Relaxed structures from a DFT study of dicobalt hexacarbonyl tert-butylacetylene adsorbed on Si0.5Ge0.5(100), with OH on each dimer's Si and H on its Ge, on alternate sides of the row

They can include metastable forms and reference structures, such as a clean host or a free molecule. Learned potentials proposed many of the starting structures, and made any amorphous part.

A slab (Ge56H48O8Si56), relaxed in r2SCAN+rVV10 with the first 64 atoms held:
168
Lattice="15.6507 0 0 0 15.6507 0 0 0 28" pbc="T T F"
H 3.106 1.932 5.044
H 12.511 1.949 5.015
H 0.802 1.977 5.049
H 4.72 1.985 5.044
H 7.021 1.953 5.046
H 8.6 1.961 5.017
H 10.97 1.971 5.021
H 14.876 1.952 5.017
H 0.786 5.855 5
H 3.148 5.877 5.029
H 4.722 5.863 5.037
H 7.016 5.871 5.036
H 8.607 5.855 5.006
H 10.966 5.875 5.018
H 12.543 5.861 5.042
H 14.841 5.87 5.036
H 0.775 9.786 5.017
H 3.144 9.796 5.021
H 4.685 9.774 5.015
H 7.051 9.777 5.017
H 8.627 9.803 5.049
H 10.931 9.757 5.044
H 12.545 9.81 5.044
H 14.847 9.778 5.046
H 0.782 13.68 5.006
H 3.14 13.701 5.018
H 4.718 13.687 5.042
H 7.015 13.696 5.036
H 8.612 13.68 5
H 10.973 13.703 5.029
H 12.547 13.688 5.037
H 14.841 13.697 5.036
Si 1.956 1.956 5.959
Si 5.869 1.956 5.959
Ge 9.782 1.956 5.959
Ge 13.694 1.956 5.959
Ge 1.956 5.869 5.959
Si 5.869 5.869 5.959
Ge 9.782 5.869 5.959
Si 13.694 5.869 5.959
Ge 1.956 9.782 5.959
Ge 5.869 9.782 5.959
Si 9.782 9.782 5.959
Si 13.694 9.782 5.959
Ge 1.956 13.694 5.959
Si 5.869 13.694 5.959
Ge 9.782 13.694 5.959
Si 13.694 13.694 5.959
Ge 1.956 0 7.343
Si 5.869 0 7.343
Si 9.782 0 7.343
Si 13.694 0 7.343
Si 1.956 3.913 7.343
Ge 5.869 3.913 7.343
Ge 9.782 3.913 7.343
Ge 13.694 3.913 7.343
Si 1.956 7.825 7.343
Si 5.869 7.825 7.343
Ge 9.782 7.825 7.343
Si 13.694 7.825 7.343
Ge 1.956 11.738 7.343
Ge 5.869 11.738 7.343
Si 9.782 11.738 7.343
Ge 13.694 11.738 7.343
Ge 7.825 0.006 8.722
Ge 0.025 3.922 8.743
Si 11.74 3.933 8.716
Si 3.891 3.958 8.704
Ge -0.001 7.831 8.722
Si 3.914 7.764 8.676
Si 11.766 7.791 8.689
Ge 7.851 11.748 8.743
Si 3.914 11.758 8.715
Si 11.716 11.784 8.704
Si 3.94 15.616 8.689
Si 11.74 15.59 8.676
Ge 7.822 3.957 8.787
Ge 7.795 7.797 8.761
Ge 15.647 11.782 8.787
Ge 15.619 15.622 8.762
Ge 11.759 1.928 9.991
Ge 3.937 1.95 9.991
Ge 3.933 9.754 9.991
Ge 11.762 9.775 9.992
Si 7.805 1.964 10.065
Si 15.63 1.958 10.061
Si 3.938 5.869 10.133
Si 7.805 9.783 10.061
Si 15.63 9.79 10.065
Si 11.764 13.694 10.133
Si 7.792 5.885 10.227
Ge 11.755 5.869 10.167
Ge 15.64 5.882 10.219
Ge 3.93 13.694 10.167
Ge 7.815 13.707 10.218
Si 15.617 13.711 10.227
Ge 1.949 1.925 11.375
Si 5.877 1.942 11.365
Ge 9.774 1.946 11.379
Si 13.7 1.97 11.364
Ge 1.949 9.772 11.378
Si 5.875 9.795 11.364
Ge 9.774 9.75 11.375
Si 13.702 9.768 11.366
Ge 2.011 5.871 11.612
Si 5.844 5.896 11.574
Ge 9.757 5.899 11.634
Si 13.686 5.87 11.634
Ge 1.932 13.725 11.634
Si 5.861 13.695 11.634
Ge 9.837 13.696 11.612
Si 13.669 13.722 11.574
Si 5.873 0.102 12.838
Si 13.711 0.115 12.817
Si 13.688 3.812 12.842
Si 5.886 7.94 12.816
Si 13.698 7.928 12.839
Si 5.862 11.638 12.841
Si 1.948 0.108 12.922
Ge 1.975 3.801 12.93
Ge 5.849 3.827 12.86
Ge 9.807 3.816 12.938
Si 9.773 7.933 12.922
Ge 1.982 11.642 12.938
Ge 9.8 11.627 12.93
Ge 13.675 11.652 12.86
Ge 9.785 0.092 12.961
Ge 1.959 7.917 12.961
Ge 3.932 0.729 14.119
Si 7.775 0.672 14.126
Si 15.631 0.669 14.082
Ge 11.814 0.776 14.141
Ge 15.599 3.136 14.124
Si 3.939 3.188 14.142
Si 11.808 3.234 14.12
Si 7.806 8.495 14.082
Si 15.6 8.498 14.126
Ge 3.988 8.601 14.141
Ge 11.757 8.555 14.119
Ge 7.773 10.962 14.124
Si 11.764 11.013 14.142
Si 3.982 11.06 14.119
Ge 7.804 3.135 14.161
Ge 15.629 10.961 14.161
O 0.005 0.016 15.609
H 3.983 0.171 15.554
H 11.888 0.235 15.584
H 7.763 3.666 15.607
H 15.565 3.662 15.571
O 11.938 3.891 15.638
O 7.83 7.842 15.609
H 11.808 7.997 15.555
H 4.063 8.061 15.583
H 7.739 11.488 15.571
H 15.589 11.492 15.606
O 4.113 11.717 15.638
O 7.791 0.021 15.651
O 4.07 3.817 15.67
O 15.617 7.846 15.651
O 11.895 11.643 15.67
H 6.989 7.811 16.074
H 14.769 7.779 16.099
H 6.943 15.604 16.098
H 14.815 15.636 16.074
H 3.284 3.782 16.222
H 11.149 3.868 16.186
H 11.109 11.608 16.221
H 3.324 11.695 16.185

A slab (C12Co2Ge56H58O14Si56), relaxed in r2SCAN+rVV10 with the first 64 atoms held:
198
Lattice="15.6507 0 0 0 15.6507 0 0 0 35" pbc="T T F"
H 3.106 1.932 5.044
H 12.511 1.949 5.015
H 0.802 1.977 5.049
H 4.72 1.985 5.044
H 7.021 1.953 5.046
H 8.6 1.961 5.017
H 10.97 1.971 5.021
H 14.876 1.952 5.017
H 0.786 5.855 5
H 3.148 5.877 5.029
H 4.722 5.863 5.037
H 7.016 5.871 5.036
H 8.607 5.855 5.006
H 10.966 5.875 5.018
H 12.543 5.861 5.042
H 14.841 5.87 5.036
H 0.775 9.786 5.017
H 3.144 9.796 5.021
H 4.685 9.774 5.015
H 7.051 9.777 5.017
H 8.627 9.803 5.049
H 10.931 9.757 5.044
H 12.545 9.81 5.044
H 14.847 9.778 5.046
H 0.782 13.68 5.006
H 3.14 13.701 5.018
H 4.718 13.687 5.042
H 7.015 13.696 5.036
H 8.612 13.68 5
H 10.973 13.703 5.029
H 12.547 13.688 5.037
H 14.841 13.697 5.036
Si 1.956 1.956 5.959
Si 5.869 1.956 5.959
Ge 9.782 1.956 5.959
Ge 13.694 1.956 5.959
Ge 1.956 5.869 5.959
Si 5.869 5.869 5.959
Ge 9.782 5.869 5.959
Si 13.694 5.869 5.959
Ge 1.956 9.782 5.959
Ge 5.869 9.782 5.959
Si 9.782 9.782 5.959
Si 13.694 9.782 5.959
Ge 1.956 13.694 5.959
Si 5.869 13.694 5.959
Ge 9.782 13.694 5.959
Si 13.694 13.694 5.959
Ge 1.956 0 7.343
Si 5.869 0 7.343
Si 9.782 0 7.343
Si 13.694 0 7.343
Si 1.956 3.913 7.343
Ge 5.869 3.913 7.343
Ge 9.782 3.913 7.343
Ge 13.694 3.913 7.343
Si 1.956 7.825 7.343
Si 5.869 7.825 7.343
Ge 9.782 7.825 7.343
Si 13.694 7.825 7.343
Ge 1.956 11.738 7.343
Ge 5.869 11.738 7.343
Si 9.782 11.738 7.343
Ge 13.694 11.738 7.343
Ge 7.826 0.007 8.72
Ge 0.025 3.924 8.743
Si 11.739 3.932 8.716
Si 3.89 3.958 8.704
Ge 0.001 7.832 8.725
Si 3.912 7.764 8.676
Si 11.766 7.79 8.688
Ge 7.852 11.747 8.741
Si 3.914 11.759 8.716
Si 11.715 11.784 8.705
Si 3.939 15.617 8.689
Si 11.739 15.591 8.676
Ge 7.823 3.955 8.787
Ge 7.796 7.793 8.759
Ge 15.647 11.782 8.788
Ge 15.62 15.623 8.763
Ge 11.755 1.928 9.992
Ge 3.935 1.951 9.993
Ge 3.929 9.754 9.991
Ge 11.764 9.775 9.99
Si 7.806 1.963 10.065
Si 15.63 1.961 10.061
Si 3.933 5.869 10.133
Si 7.809 9.779 10.055
Si 15.635 9.792 10.07
Si 11.761 13.696 10.133
Si 7.793 5.883 10.225
Ge 11.758 5.869 10.166
Ge 15.642 5.882 10.223
Ge 3.93 13.695 10.167
Ge 7.817 13.708 10.214
Si 15.619 13.71 10.228
Ge 1.947 1.936 11.379
Si 5.878 1.938 11.362
Ge 9.771 1.94 11.385
Si 13.699 1.973 11.36
Ge 9.776 9.748 11.374
Ge 1.951 9.779 11.391
Si 5.878 9.786 11.35
Si 13.702 9.766 11.364
Ge 2.011 5.868 11.623
Si 5.841 5.893 11.566
Ge 9.759 5.899 11.63
Si 13.687 5.87 11.636
Ge 1.933 13.726 11.637
Si 5.865 13.699 11.627
Ge 9.834 13.701 11.615
Si 13.668 13.722 11.57
Si 5.879 0.101 12.841
Si 13.707 0.117 12.809
Si 13.69 3.811 12.843
Si 5.883 7.934 12.807
Si 13.7 7.929 12.841
Si 5.861 11.632 12.815
Si 1.944 0.113 12.916
Ge 5.841 3.826 12.85
Ge 9.812 3.818 12.936
Si 9.775 7.931 12.92
Ge 9.801 11.627 12.928
Ge 13.672 11.652 12.852
Ge 9.776 0.089 12.979
Ge 1.979 3.801 12.951
Ge 1.956 7.919 12.969
Ge 1.978 11.651 12.96
Ge 3.932 0.719 14.107
Si 7.769 0.7 14.142
Si 15.624 0.671 14.075
Ge 11.814 0.776 14.144
Ge 15.597 3.137 14.134
Si 11.81 3.235 14.12
Si 7.801 8.484 14.073
Si 15.597 8.506 14.136
Ge 3.993 8.598 14.139
Ge 11.757 8.555 14.119
Ge 7.769 10.951 14.105
Si 11.765 11.014 14.141
Si 3.987 11.052 14.107
Si 3.949 3.179 14.157
Ge 7.799 3.157 14.15
Ge 15.618 10.97 14.168
H 3.979 0.125 15.524
O 15.617 0.002 15.598
H 11.902 0.234 15.586
H 7.755 3.679 15.6
H 15.547 3.659 15.579
O 11.941 3.895 15.637
O 7.811 7.839 15.603
H 11.807 7.998 15.555
H 4.079 8.068 15.585
H 7.722 11.473 15.555
H 15.547 11.518 15.602
O 4.032 11.698 15.642
O 7.762 0.109 15.694
O 4.117 3.801 15.677
O 15.603 7.86 15.663
O 11.904 11.647 15.667
H 6.953 7.713 16.019
H 4.916 11.78 16.019
H 14.749 15.489 15.982
H 14.747 7.753 16.088
H 11.156 3.863 16.191
H 11.124 11.608 16.227
H 7.174 0.562 16.306
H 3.495 3.48 16.337
H 2.778 13.829 16.473
O 2.174 2.022 17.176
H 1.445 11.339 17.445
C 2.83 13.994 17.537
O 6.205 12.634 17.619
O 5.526 1.278 17.684
C 2.093 1.073 17.813
C 5.016 0.337 18.097
C 5.459 13.374 18.078
H 3.785 10.973 18.226
O 14.805 14.693 18.337
C 1.116 11.493 18.474
H 0.247 12.153 18.466
C 0.27 14.888 18.501
C 2.663 13.384 18.715
Co 4.298 14.495 18.73
Co 1.963 15.224 18.761
H 0.804 10.53 18.884
C 3.45 11.103 19.256
C 2.259 12.071 19.321
H 3.142 10.129 19.64
H 4.283 11.463 19.861
C 1.919 -0.001 20.489
C 4.674 14.442 20.475
C 1.812 12.241 20.772
H 0.929 12.879 20.837
H 1.562 11.268 21.201
H 2.602 12.686 21.38
O 1.903 0.265 21.6
O 4.927 14.377 21.587

A slab (C12Co2Ge56H58O14Si56), relaxed in r2SCAN+rVV10 with the first 64 atoms held:
198
Lattice="15.6507 0 0 0 15.6507 0 0 0 35" pbc="T T F"
H 3.106 1.932 5.044
H 12.511 1.949 5.015
H 0.802 1.977 5.049
H 4.72 1.985 5.044
H 7.021 1.953 5.046
H 8.6 1.961 5.017
H 10.97 1.971 5.021
H 14.876 1.952 5.017
H 0.786 5.855 5
H 3.148 5.877 5.029
H 4.722 5.863 5.037
H 7.016 5.871 5.036
H 8.607 5.855 5.006
H 10.966 5.875 5.018
H 12.543 5.861 5.042
H 14.841 5.87 5.036
H 0.775 9.786 5.017
H 3.144 9.796 5.021
H 4.685 9.774 5.015
H 7.051 9.777 5.017
H 8.627 9.803 5.049
H 10.931 9.757 5.044
H 12.545 9.81 5.044
H 14.847 9.778 5.046
H 0.782 13.68 5.006
H 3.14 13.701 5.018
H 4.718 13.687 5.042
H 7.015 13.696 5.036
H 8.612 13.68 5
H 10.973 13.703 5.029
H 12.547 13.688 5.037
H 14.841 13.697 5.036
Si 1.956 1.956 5.959
Si 5.869 1.956 5.959
Ge 9.782 1.956 5.959
Ge 13.694 1.956 5.959
Ge 1.956 5.869 5.959
Si 5.869 5.869 5.959
Ge 9.782 5.869 5.959
Si 13.694 5.869 5.959
Ge 1.956 9.782 5.959
Ge 5.869 9.782 5.959
Si 9.782 9.782 5.959
Si 13.694 9.782 5.959
Ge 1.956 13.694 5.959
Si 5.869 13.694 5.959
Ge 9.782 13.694 5.959
Si 13.694 13.694 5.959
Ge 1.956 0 7.343
Si 5.869 0 7.343
Si 9.782 0 7.343
Si 13.694 0 7.343
Si 1.956 3.913 7.343
Ge 5.869 3.913 7.343
Ge 9.782 3.913 7.343
Ge 13.694 3.913 7.343
Si 1.956 7.825 7.343
Si 5.869 7.825 7.343
Ge 9.782 7.825 7.343
Si 13.694 7.825 7.343
Ge 1.956 11.738 7.343
Ge 5.869 11.738 7.343
Si 9.782 11.738 7.343
Ge 13.694 11.738 7.343
Ge 7.826 0.007 8.72
Ge 0.025 3.924 8.743
Si 11.739 3.932 8.716
Si 3.89 3.958 8.704
Ge 0.001 7.832 8.725
Si 3.912 7.764 8.676
Si 11.766 7.79 8.688
Ge 7.852 11.747 8.741
Si 3.914 11.759 8.716
Si 11.715 11.784 8.705
Si 3.939 15.617 8.689
Si 11.739 15.591 8.676
Ge 7.823 3.955 8.787
Ge 7.796 7.793 8.759
Ge 15.647 11.782 8.788
Ge 15.62 15.623 8.763
Ge 11.756 1.927 9.993
Ge 3.934 1.95 9.993
Ge 3.929 9.754 9.991
Ge 11.765 9.774 9.989
Si 7.806 1.963 10.065
Si 15.63 1.96 10.062
Si 3.933 5.869 10.132
Si 7.81 9.779 10.055
Si 15.635 9.792 10.07
Si 11.762 13.696 10.133
Si 7.793 5.883 10.225
Ge 11.758 5.869 10.166
Ge 15.642 5.882 10.223
Ge 3.93 13.696 10.167
Ge 7.817 13.708 10.214
Si 15.619 13.71 10.228
Ge 1.947 1.935 11.379
Si 5.878 1.938 11.362
Ge 9.772 1.94 11.385
Si 13.699 1.973 11.361
Ge 9.777 9.748 11.373
Ge 1.951 9.779 11.392
Si 5.878 9.786 11.35
Si 13.703 9.767 11.364
Ge 2.012 5.868 11.623
Si 5.841 5.893 11.566
Ge 9.76 5.899 11.63
Si 13.687 5.87 11.636
Ge 1.934 13.726 11.637
Si 5.866 13.699 11.627
Ge 9.835 13.7 11.615
Si 13.668 13.722 11.571
Si 5.88 0.101 12.841
Si 13.707 0.117 12.81
Ge 5.841 3.826 12.85
Si 13.691 3.811 12.843
Si 5.884 7.934 12.807
Si 13.701 7.929 12.841
Si 5.863 11.632 12.814
Si 1.943 0.113 12.918
Ge 9.812 3.818 12.935
Si 9.777 7.931 12.92
Ge 9.803 11.627 12.927
Ge 13.673 11.652 12.854
Ge 9.776 0.089 12.979
Ge 1.979 3.801 12.951
Ge 1.957 7.919 12.969
Ge 1.979 11.65 12.96
Ge 3.932 0.72 14.107
Si 7.769 0.701 14.142
Si 15.624 0.671 14.078
Ge 11.814 0.776 14.145
Ge 15.597 3.138 14.135
Ge 7.8 3.158 14.149
Si 11.81 3.235 14.12
Si 7.803 8.484 14.073
Si 15.598 8.505 14.135
Ge 3.994 8.598 14.14
Ge 11.758 8.555 14.119
Ge 7.771 10.951 14.104
Si 11.765 11.014 14.141
Si 3.99 11.053 14.108
Si 3.949 3.18 14.157
Ge 15.62 10.969 14.168
H 3.981 0.127 15.524
O 15.616 0.003 15.602
H 11.902 0.235 15.586
H 7.755 3.678 15.6
H 15.547 3.66 15.58
O 11.94 3.896 15.637
O 7.813 7.839 15.603
H 11.808 7.997 15.555
H 4.079 8.067 15.585
H 7.725 11.472 15.554
H 15.55 11.516 15.604
O 4.038 11.7 15.643
O 7.759 0.111 15.694
O 4.117 3.804 15.676
O 15.604 7.86 15.663
O 11.902 11.647 15.667
H 6.956 7.723 16.023
H 4.923 11.799 16.011
H 14.749 15.486 15.985
H 14.749 7.76 16.09
H 11.156 3.863 16.191
H 11.12 11.611 16.225
H 7.183 0.578 16.308
H 3.496 3.483 16.337
H 2.805 13.823 16.485
O 2.173 2.025 17.174
H 1.484 11.345 17.496
C 2.864 14 17.547
O 6.248 12.689 17.581
O 5.531 1.324 17.663
C 2.104 1.076 17.814
C 5.033 0.378 18.079
C 5.503 13.421 18.053
H 3.852 10.997 18.232
O 14.841 14.669 18.349
C 1.18 11.493 18.533
H 0.303 12.141 18.549
C 0.303 14.876 18.511
C 2.716 13.398 18.732
Co 4.338 14.529 18.72
Co 1.994 15.229 18.767
H 0.891 10.525 18.949
C 3.535 11.129 19.268
C 2.336 12.085 19.353
H 3.246 10.153 19.663
H 4.377 11.499 19.855
C 1.955 0.01 20.495
C 4.736 14.492 20.461
C 1.918 12.257 20.812
H 1.03 12.886 20.892
H 1.686 11.284 21.25
H 2.715 12.712 21.403
O 1.945 0.28 21.605
O 5.005 14.44 21.569

A slab (C12Co2Ge56H58O14Si56), relaxed in r2SCAN+rVV10 with the first 64 atoms held:
198
Lattice="15.6507 0 0 0 15.6507 0 0 0 35" pbc="T T F"
H 3.106 1.932 5.044
H 12.511 1.949 5.015
H 0.802 1.977 5.049
H 4.72 1.985 5.044
H 7.021 1.953 5.046
H 8.6 1.961 5.017
H 10.97 1.971 5.021
H 14.876 1.952 5.017
H 0.786 5.855 5
H 3.148 5.877 5.029
H 4.722 5.863 5.037
H 7.016 5.871 5.036
H 8.607 5.855 5.006
H 10.966 5.875 5.018
H 12.543 5.861 5.042
H 14.841 5.87 5.036
H 0.775 9.786 5.017
H 3.144 9.796 5.021
H 4.685 9.774 5.015
H 7.051 9.777 5.017
H 8.627 9.803 5.049
H 10.931 9.757 5.044
H 12.545 9.81 5.044
H 14.847 9.778 5.046
H 0.782 13.68 5.006
H 3.14 13.701 5.018
H 4.718 13.687 5.042
H 7.015 13.696 5.036
H 8.612 13.68 5
H 10.973 13.703 5.029
H 12.547 13.688 5.037
H 14.841 13.697 5.036
Si 1.956 1.956 5.959
Si 5.869 1.956 5.959
Ge 9.782 1.956 5.959
Ge 13.694 1.956 5.959
Ge 1.956 5.869 5.959
Si 5.869 5.869 5.959
Ge 9.782 5.869 5.959
Si 13.694 5.869 5.959
Ge 1.956 9.782 5.959
Ge 5.869 9.782 5.959
Si 9.782 9.782 5.959
Si 13.694 9.782 5.959
Ge 1.956 13.694 5.959
Si 5.869 13.694 5.959
Ge 9.782 13.694 5.959
Si 13.694 13.694 5.959
Ge 1.956 0 7.343
Si 5.869 0 7.343
Si 9.782 0 7.343
Si 13.694 0 7.343
Si 1.956 3.913 7.343
Ge 5.869 3.913 7.343
Ge 9.782 3.913 7.343
Ge 13.694 3.913 7.343
Si 1.956 7.825 7.343
Si 5.869 7.825 7.343
Ge 9.782 7.825 7.343
Si 13.694 7.825 7.343
Ge 1.956 11.738 7.343
Ge 5.869 11.738 7.343
Si 9.782 11.738 7.343
Ge 13.694 11.738 7.343
Ge 7.825 0.005 8.722
Ge 0.025 3.921 8.742
Si 11.74 3.931 8.716
Si 3.89 3.956 8.702
Ge -0.001 7.831 8.722
Si 3.914 7.766 8.675
Si 11.766 7.79 8.69
Si 3.914 11.76 8.715
Ge 7.852 11.751 8.741
Si 11.717 11.783 8.706
Si 3.94 15.616 8.691
Si 11.739 15.588 8.677
Ge 7.823 3.955 8.785
Ge 7.795 7.798 8.76
Ge 15.646 11.784 8.788
Ge 15.62 15.622 8.763
Ge 11.758 1.926 9.992
Ge 3.934 1.95 9.992
Ge 3.933 9.756 9.99
Ge 11.768 9.774 9.993
Si 7.806 1.963 10.065
Si 15.63 1.958 10.064
Si 3.936 5.867 10.127
Si 7.807 9.786 10.057
Si 15.628 9.791 10.063
Si 11.764 13.693 10.137
Si 7.796 5.884 10.221
Ge 11.758 5.867 10.166
Ge 15.638 5.88 10.217
Ge 3.93 13.694 10.171
Ge 7.814 13.708 10.221
Si 15.618 13.711 10.23
Ge 1.948 1.929 11.38
Si 5.877 1.941 11.362
Ge 9.773 1.945 11.381
Si 13.699 1.967 11.365
Ge 1.945 9.78 11.373
Si 5.878 9.804 11.358
Ge 9.777 9.75 11.37
Si 13.706 9.764 11.373
Ge 2.01 5.865 11.607
Si 5.845 5.893 11.559
Ge 9.76 5.895 11.629
Si 13.687 5.868 11.637
Ge 1.932 13.726 11.639
Si 5.862 13.696 11.639
Ge 9.835 13.696 11.616
Si 13.67 13.719 11.579
Si 5.871 0.106 12.841
Si 13.711 0.114 12.82
Ge 5.852 3.829 12.849
Si 13.687 3.809 12.842
Si 5.891 7.937 12.792
Si 13.705 7.923 12.849
Si 1.949 0.111 12.927
Ge 1.972 3.805 12.939
Ge 9.807 3.816 12.94
Ge 1.954 7.916 12.94
Si 9.781 7.93 12.911
Ge 1.982 11.641 12.944
Si 5.865 11.637 12.851
Ge 9.801 11.621 12.93
Ge 13.68 11.648 12.867
Ge 9.783 0.092 12.967
Ge 3.932 0.737 14.124
Si 7.772 0.678 14.129
Si 15.631 0.671 14.086
Ge 11.814 0.777 14.145
Ge 15.594 3.138 14.13
Si 3.946 3.197 14.136
Si 11.807 3.236 14.123
Si 7.808 8.474 14.064
Si 15.612 8.494 14.133
Ge 3.988 8.596 14.099
Ge 11.757 8.551 14.121
Ge 7.777 10.947 14.128
Si 3.982 11.049 14.122
Si 11.764 11.01 14.143
Ge 7.801 3.141 14.16
Ge 15.634 10.957 14.173
H 4.055 8.041 15.529
O 0.011 0.016 15.61
H 3.987 0.183 15.561
H 11.887 0.235 15.587
H 7.752 3.679 15.604
H 15.546 3.66 15.574
O 11.935 3.897 15.639
O 7.825 7.768 15.571
H 11.796 7.991 15.556
H 7.753 11.477 15.575
H 15.592 11.488 15.617
O 7.784 0.028 15.656
O 4.098 3.843 15.657
O 0.004 7.834 15.657
O 11.888 11.639 15.672
O 4.104 11.665 15.657
H 6.981 7.728 16.033
H 14.834 0.021 16.099
H 14.809 7.719 16.1
H 6.936 15.634 16.107
H 3.341 3.733 16.241
H 11.147 3.875 16.19
H 11.09 11.632 16.207
H 3.389 11.434 16.258
H 5.318 6.449 16.526
H 6.295 9.533 16.918
O 1.793 5.199 17.217
O 2.465 9.588 17.436
C 5.158 6.718 17.559
C 2.449 5.964 17.757
C 2.912 8.62 17.858
C 6.053 9.856 17.932
H 5.02 10.203 17.937
H 8.097 7.957 18.035
H 6.692 10.71 18.167
O 8.064 4.75 18.535
Co 3.537 7.138 18.547
C 5.466 7.541 18.574
O 3.941 3.178 18.686
C 7.015 5.116 18.804
C 4.522 4.143 18.879
C 7.762 8.353 18.994
C 6.276 8.743 18.967
Co 5.395 5.666 19.174
H 8.361 9.238 19.223
H 7.951 7.607 19.768
C 2.991 7.363 20.222
C 5.865 9.259 20.346
H 4.82 9.573 20.352
H 6.48 10.12 20.617
C 5.482 5.838 20.95
H 5.999 8.495 21.113
O 2.648 7.496 21.304
O 5.565 5.928 22.086

A slab (C12Co2Ge56H58O14Si56), relaxed in r2SCAN+rVV10 with the first 64 atoms held:
198
Lattice="15.6507 0 0 0 15.6507 0 0 0 35" pbc="T T F"
H 3.106 1.932 5.044
H 12.511 1.949 5.015
H 0.802 1.977 5.049
H 4.72 1.985 5.044
H 7.021 1.953 5.046
H 8.6 1.961 5.017
H 10.97 1.971 5.021
H 14.876 1.952 5.017
H 0.786 5.855 5
H 3.148 5.877 5.029
H 4.722 5.863 5.037
H 7.016 5.871 5.036
H 8.607 5.855 5.006
H 10.966 5.875 5.018
H 12.543 5.861 5.042
H 14.841 5.87 5.036
H 0.775 9.786 5.017
H 3.144 9.796 5.021
H 4.685 9.774 5.015
H 7.051 9.777 5.017
H 8.627 9.803 5.049
H 10.931 9.757 5.044
H 12.545 9.81 5.044
H 14.847 9.778 5.046
H 0.782 13.68 5.006
H 3.14 13.701 5.018
H 4.718 13.687 5.042
H 7.015 13.696 5.036
H 8.612 13.68 5
H 10.973 13.703 5.029
H 12.547 13.688 5.037
H 14.841 13.697 5.036
Si 1.956 1.956 5.959
Si 5.869 1.956 5.959
Ge 9.782 1.956 5.959
Ge 13.694 1.956 5.959
Ge 1.956 5.869 5.959
Si 5.869 5.869 5.959
Ge 9.782 5.869 5.959
Si 13.694 5.869 5.959
Ge 1.956 9.782 5.959
Ge 5.869 9.782 5.959
Si 9.782 9.782 5.959
Si 13.694 9.782 5.959
Ge 1.956 13.694 5.959
Si 5.869 13.694 5.959
Ge 9.782 13.694 5.959
Si 13.694 13.694 5.959
Ge 1.956 0 7.343
Si 5.869 0 7.343
Si 9.782 0 7.343
Si 13.694 0 7.343
Si 1.956 3.913 7.343
Ge 5.869 3.913 7.343
Ge 9.782 3.913 7.343
Ge 13.694 3.913 7.343
Si 1.956 7.825 7.343
Si 5.869 7.825 7.343
Ge 9.782 7.825 7.343
Si 13.694 7.825 7.343
Ge 1.956 11.738 7.343
Ge 5.869 11.738 7.343
Si 9.782 11.738 7.343
Ge 13.694 11.738 7.343
Ge 7.826 0.009 8.721
Ge 0.026 3.927 8.743
Si 11.74 3.938 8.716
Si 3.891 3.959 8.707
Ge 0 7.829 8.724
Si 3.914 7.761 8.677
Si 11.766 7.79 8.691
Ge 7.852 11.745 8.741
Si 3.915 11.756 8.714
Si 11.716 11.781 8.703
Si 3.941 15.619 8.688
Si 11.739 15.592 8.675
Ge 7.821 3.959 8.79
Ge 7.795 7.793 8.762
Ge 15.646 11.778 8.785
Ge 15.619 15.625 8.759
Ge 11.756 1.933 9.986
Ge 3.94 1.95 9.996
Ge 3.933 9.751 9.99
Ge 11.762 9.775 9.994
Si 7.805 1.967 10.068
Si 15.63 1.962 10.058
Si 3.937 5.868 10.142
Si 7.809 9.78 10.058
Si 15.629 9.787 10.067
Si 11.761 13.693 10.126
Si 7.79 5.885 10.236
Ge 11.757 5.871 10.175
Ge 15.644 5.883 10.229
Ge 3.934 13.695 10.158
Ge 7.821 13.707 10.211
Si 15.614 13.709 10.215
Ge 1.948 1.933 11.374
Si 5.88 1.943 11.374
Ge 9.776 1.949 11.377
Si 13.697 1.979 11.355
Ge 1.948 9.765 11.379
Si 5.878 9.787 11.356
Ge 9.775 9.752 11.379
Si 13.702 9.76 11.369
Ge 2.015 5.873 11.63
Si 5.84 5.895 11.588
Ge 9.757 5.902 11.643
Si 13.69 5.871 11.646
Ge 1.93 13.724 11.612
Si 5.868 13.695 11.619
Ge 9.839 13.695 11.61
Si 13.666 13.719 11.56
Si 5.885 0.091 12.836
Si 13.705 0.115 12.79
Si 13.689 3.808 12.849
Si 5.882 7.945 12.828
Si 5.871 11.637 12.814
Si 1.945 0.1 12.901
Ge 1.979 3.796 12.948
Ge 5.847 3.822 12.882
Ge 9.807 3.814 12.944
Si 9.775 7.939 12.929
Si 13.693 7.929 12.857
Ge 9.803 11.63 12.935
Ge 1.982 11.651 12.92
Ge 13.667 11.655 12.851
Ge 9.784 0.092 12.954
Ge 1.949 7.926 12.982
Si 15.624 0.658 14.049
Ge 3.931 0.702 14.094
Si 7.78 0.661 14.139
Ge 11.817 0.769 14.133
Ge 15.599 3.123 14.133
Si 11.807 3.227 14.124
Si 7.806 8.504 14.087
Si 15.579 8.522 14.148
Ge 3.985 8.631 14.149
Ge 11.754 8.553 14.138
Ge 7.769 10.972 14.121
Si 11.768 11.012 14.148
Ge 15.631 10.984 14.146
Si 3.989 11.094 14.092
Ge 7.808 3.125 14.172
Si 3.937 3.156 14.162
H 3.973 0.115 15.516
H 11.908 0.216 15.571
H 15.559 3.626 15.586
H 7.773 3.655 15.618
O 11.933 3.868 15.647
O 7.836 7.858 15.616
H 11.794 7.995 15.568
H 4.063 8.107 15.6
H 7.717 11.506 15.564
H 15.59 11.535 15.586
O 4.148 11.821 15.572
O 15.591 15.606 15.565
O 7.818 0.03 15.666
O 4.06 3.728 15.712
O 15.415 7.907 15.673
O 11.918 11.658 15.67
H 14.704 15.52 15.931
H 7.009 15.326 16.047
H 7.008 7.876 16.105
H 11.13 3.897 16.173
H 3.376 11.88 16.15
H 3.403 3.407 16.337
H 11.163 11.555 16.256
H 1.773 13.44 16.297
H 0.293 8.308 16.369
H 14.618 13.458 17.049
C 1.93 13.43 17.368
O 5.676 14.396 17.44
O 2.342 1.505 17.537
O 1.183 9.775 17.689
H 15.453 0.136 17.948
C 2.569 0.461 17.946
C 4.626 14.441 17.89
C 1.694 10.72 18.091
H 14.681 12.056 18.116
C 14.513 13.135 18.086
O 5.298 11.224 18.42
H 13.488 13.324 18.409
C 4.217 11.585 18.461
C 1.237 13.596 18.504
Co 2.978 14.526 18.567
Co 2.527 12.124 18.706
C 15.237 15.388 18.938
C 15.498 13.875 19.005
H 14.19 15.585 19.177
H 0.207 0.267 19.662
C 3.099 14.875 20.312
C 15.302 13.409 20.447
C 2.417 11.889 20.475
H 15.394 12.325 20.528
H 14.305 13.69 20.791
H 0.382 13.87 21.114
O 3.138 15.088 21.433
O 2.377 11.717 21.602
